Mo-Ru-Ir-Al compound Mo5RuIrAl (No. 25), neutral Mo vacancy (site 1 of 3), 32-atom host supercell
functional: r2SCAN-L
density of states within about 0.4 eV of the Fermi energy: 0.779 states/eV per atom

yttrium indium carbide (Y6In2C) (No. 225)
functional: r2SCAN
unit cell dimension a: 9.810 Å

TiCrCN (No. 2), neutral Ti vacancy (next to 2 C and 4 N), 32-atom supercell, elemental reference states
functional: MACE-MPA-0 (machine-learned potential)
remark: doubtful
defect formation enthalpy ΔHf: 4.41 eV

osmium ruthenium phosphide (OsRuP4) (No. 10), (110) face, 7.5 Å thick film
functional: vdW-DF-cx
work function: 4.98 eV

Sr-Zn-In-Sn compound SrZnIn2Sn (No. 107), (100) face, 9.5 Å thick film
functional: BEEF-vdW
work function: 4.02 eV

manganese iron zirconium silicide (MnFeZrSi2) (No. 119), Ti substituting for Zr, 1 of 5 replaced
functional: r2SCAN
energy of substitution: 0.98 eV

titanium disulfide (No. 186), two-dimensional (2D) nanosheet, 1 monolayer
functional: MACE-MPA-0 (machine-learned potential)
remark: doubtful: it includes the strain energy of another functional's geometry
ΔHf: -1.28 eV atom⁻¹

thallium indium bromide (Tl4InBr5) (No. 87), (100) face, 10.3 Å thick film
functional: HSE06
γ_surf: 0.08 J/m^2

Hf-Pt-Ga compound Hf2PtGa2 (No. 12)
functional: r2SCAN
unit cell dimension a: 10.05 Å
b: 4.082 Å
c lattice constant: 9.646 Å

In6N3PAs2 (No. 157)
functional: HSE06
remark: doubtful: it includes the strain energy of another functional's geometry
ΔHf: 0.11 eV atom⁻¹

beryllium diphosphide (No. 15), Ir substituting for P (site 1 of 5), 1 of 16 replaced
functional: DD-RSH-CAM
theoretical largest eigenvalue gap in the neighborhood of the Fermi level: 1.507 eV
theoretical energy of the lowest unoccupied state relative to the highest occupied state: 1.507 eV

BaMgAuAg (R3m)
functional: PBEsol
ΔHf: -0.45 eV atom⁻¹

Ca4Pd4AsP3 (Fmm2)
functional: PET-OMat-S (machine-learned potential)
compression modulus: 72 GPa

NbZrCAs (No. 164), (11-20) face, 5.0 Å thick film
functional: HSE12s
work function: 3.94 eV

Pt-Pd-Cu compound PtPd5Cu6 (No. 65), (010) face, 12.6 Å thick film
functional: PBEsol
γ_surf: 1.79 J/m^2

palladium boride (Pd2B) (No. 58), (001) face, 6.2 Å thick film
functional: LDA
remark: doubtful: it includes the strain energy of another functional's geometry
γ_surf: 2.42 J/m^2